Calculated properties

When NaO7Rb2U2 in Cmcm is calculated with HSE06 hybrid DFT, the sizes of the largest moments within atomic spheres (U) is 0.82 μB.

We ran HSE06 hybrid DFT on Ag2MnPdCl6 in R3 and found that its sizes of the largest moments within atomic spheres (Mn) is 4.43 μB and its sizes of the largest moments within atomic spheres (Pd) is 1.27 μB.

We ran HSE06 hybrid DFT on Bi12MnO20 in C2 and found that its sizes of the largest moments within atomic spheres (Mn) is 2.39 μB.

We ran HSE06 hybrid DFT on CeH5Ru in Immm and found that its sizes of the largest moments within atomic spheres (Ce) is 0.95 μB.